At the r²SCAN+rVV10 level, LaSr2LiTe4 (space group P2/m) shows a distance to the convex hull of 47 meV atom⁻¹, a cohesive energy E_c of 4.25 eV atom⁻¹, a density ρ of 5.00 g/cm³ and a formation energy with SOC of -1.777 eV atom⁻¹.
At the r2SCAN meta-GGA level, Sc3CaSe4 (space group Cmmm) shows a stiffness matrix element C44 of 30.9 GPa, a stiffness matrix element C55 of 79.2 GPa and a stiffness matrix element C66 of 31.3 GPa.
According to r²SCAN+rVV10, ScKTeSe (space group R3m) has an average electron effective mass of 0.71 m₀.
At the r2SCAN meta-GGA level, Cs2AgF6 (space group I4/mmm) shows a mean Bader effective charge Q_B of Cs of 0.94 e, a mean Bader effective charge Q_B of Ag of 1.76 e and a mean Bader effective charge Q_B of F of -0.61 e.
At the r2SCAN meta-GGA level, Cd3Au10Y4 (space group Cmce) shows a DOS(E_F) of 0.43 per eV per atom.
According to r2SCAN meta-GGA, β-protactinium trihydride (space group Pm-3n) has a Bader volume averaged over Pa sites of 19.2 Å³ and a Bader volume averaged over H sites of 6.2 Å³.
According to r²SCAN+rVV10, wurtzite zinc telluride (space group P63mc) has a Zn-site V_zz of 0.015 ×10²¹ V/m², a (V_xx − V_yy)/V_zz at the Zn site of 0.00, an unsigned quadrupole coupling constant (QCC) of Zn of 0.043 MHz, a highest-frequency Zn NQR line of 0.013 MHz, a Te-site V_zz of 1.50 ×10²¹ V/m² and a (V_xx − V_yy)/V_zz at the Te site of 0.00.
At the r2SCAN meta-GGA level, AuNiMn (space group Cmcm) shows a mean Bader effective charge Q_B of Mn of 0.85 e, a mean Bader effective charge Q_B of Ni of -0.09 e and a mean Bader effective charge Q_B of Au of -0.77 e.